DFT results

formula  symmetry  functional  average Sn BEC [e]
MnSe<sub>4</sub>SnTl<sub>2</sub>  No. 121  derived from Berry phases for the Born charges (r2SCAN+rVV10)  2.99